First-principles data

When LaPtNiAl in R3m is calculated with GGA-PBEsol, the density of states within about 0.4 eV of the Fermi level is 0.570 states/eV per atom.
When UMn₄P₂ in P4₂/mnm is calculated with r2SCAN meta-GGA, the density of states within about 0.4 eV of the Fermi level is 1.296 states/eV per atom.
We ran HSE12 on Sr on the Ba site (SrBa) in K2NiF4-type Ba₂ZrO₄ (1 in every 10 substituted) and found that its calculated widest gap near the Fermi level is 5.118 eV and its calculated gap between filled and empty levels is 5.118 eV.
We ran MACE-MPA-0 (machine-learned potential) on MoSiC₂ in P-4m2 and found that its formation energy is 0.23 eV per atom.
We ran SOGGA on YInSnBr₆ in P312 and found that its mean electron effective mass is 0.96 electron masses.
When a (010)-cut slab of VMo₂ (around 11 Å thick, {110} surface in the parent cubic setting) is calculated with HSE06 hybrid DFT, the density of states within about 0.2 eV of the Fermi level is 0.611 states/eV per atom.
When BaLa2Cu in P-3m1 is calculated with HSE06 hybrid DFT, the density of states within about 0.4 eV of the Fermi level is 1.511 states/eV per atom.
We ran r2SCAN+rVV10 on neutral antisite Se on the Mo sublattice (Se_{Mo}) (next to 6 S) in ordered MoVS₂.₅Se₁.₅ in Pm (pure-element reservoirs, 24-atom supercell) (remark: doubtful: it includes the strain energy of another functional's geometry) and found that its formation energy is 5.21 eV.
We ran r2SCAN meta-GGA on Sr₂HfPbO₆ in P2₁/c and found that its mean electron effective mass is 0.50 electron masses.
When Sn on the Ga site (SnGa) (4-fold site) in YRh₂Ga₂ in Cmme (1 in every 12 substituted) is calculated with r2SCAN meta-GGA, the lattice constant a is 6.028 Å, the lattice constant b is 6.018 Å, the lattice constant c is 9.911 Å, the mean distance from the doped site to its 4 nearest neighbours is 2.607 Å and the change in volume per atom is 1.343 %.
When the (110) surface of quaternary Heusler MnRhCoSn in F-43m (4.3 Å film) is calculated with GGA-PBEsol, the net magnetic moment is 1.20 μB per atom.
When a neutral Se vacancy defect (VSe) (site 1 of 6) in ordered Ga₀.₇₅Al₀.₂₅Te₀.₂₅Se₀.₇₅ in P3m1 (pure-element reservoirs, 64-atom supercell) is calculated with DFT-LDA (remark: doubtful: it includes the strain energy of another functional's geometry), the formation energy is 2.41 eV.
We ran r2SCAN meta-GGA on Cl substituting for S in WMoSSe3 in Pmm2 (1 in 8) (remark: doubtful: it includes the strain energy of another functional's geometry) and found that its substitution energy is 1.16 eV.
When a neutral W-on-Mo antisite (site 1 of 2) in a sheet of W3Mo2S10 (30-atom cell) is calculated with HSE06 hybrid DFT, the electron affinity is 3.91 eV.
We ran GGA-PBEsol on a (110) slab of CaMgYZn in P4mm (d_slab = 10.1 Å) and found that its surface energy is 0.85 J/m².
When RuSn₂ in I4/mcm is calculated with r2SCAN meta-GGA, the density of states within about 0.2 eV of the Fermi level is 0.615 states/eV per atom.